First-principles data

LaSCl (lanthanum sulfide chloride) [P2<sub>1</sub>/c] | r²SCAN+rVV10 | electron density of states mass 4.8 m_e | effective density of conduction states at 300 K 2.6e+20 per cm³ | distance to the next conduction band 0.02 eV | hole mass 1.3 m_e | hole density of states mass 4.5 m_e | effective density of valence states at 300 K 2.4e+20 per cm³
CsPuRuO<sub>6</sub> [P-1] | r²SCAN | electron density of states mass 1.1 m_e | effective density of conduction states at 300 K 2.9e+19 per cm³ | distance to the next conduction band of its spin 0.11 eV | distance to the conduction bottom of the other spin 0.33 eV | hole mass 1.5 m_e | hole density of states mass 3.6 m_e
FLaO4Ru [C2/m, monoclinic] | r²SCAN | electron density of states mass 11 m_e | effective density of conduction states at 300 K 9.3e+20 per cm³ | distance to the next conduction band of its spin 0.00 eV | hole mass 7.2 m_e | hole density of states mass 7.2 m_e | effective density of valence states at 300 K 4.8e+20 per cm³
Rb<sub>2</sub>SiOSe<sub>2</sub> [C2/m] | r²SCAN+rVV10 | electron density of states mass 0.36 m_e | effective density of conduction states at 300 K 5.3e+18 per cm³ | distance to the next conduction band 1.21 eV | hole mass 4.0 m_e | hole density of states mass 5.5 m_e | effective density of valence states at 300 K 3.3e+20 per cm³
PdP<sub>2</sub>O<sub>6</sub> [Pmna] | r²SCAN | electron density of states mass 9.3 m_e | effective density of conduction states at 300 K 7.1e+20 per cm³ | distance to the next conduction band 0.00 eV | hole mass 6.7 m_e | hole density of states mass 12 m_e | effective density of valence states at 300 K 1.1e+21 per cm³
Cs3Pm2DySe6 [C2/m] | r²SCAN+rVV10 | electron density of states mass 1.2 m_e | effective density of conduction states at 300 K 3.3e+19 per cm³ | distance to the next conduction band 0.48 eV | hole mass 0.80 m_e | hole density of states mass 1.5 m_e | effective density of valence states at 300 K 4.5e+19 per cm³
K<sub>2</sub>Sr<sub>2</sub>NpO<sub>6</sub> [C2/m] | r²SCAN | electron density of states mass 10 m_e | effective density of conduction states at 300 K 8.4e+20 per cm³ | distance to the next conduction band of its spin 0.00 eV | distance to the conduction bottom of the other spin 0.09 eV | hole density of states mass 31 m_e | effective density of valence states at 300 K 4.3e+21 per cm³
CaMg2Al6O12 [P-6] | r²SCAN | electron density of states mass 3.1 m_e | effective density of conduction states at 300 K 1.4e+20 per cm³ | distance to the next conduction band 2.89 eV | hole mass 7.2 m_e | hole density of states mass 14 m_e | effective density of valence states at 300 K 1.3e+21 per cm³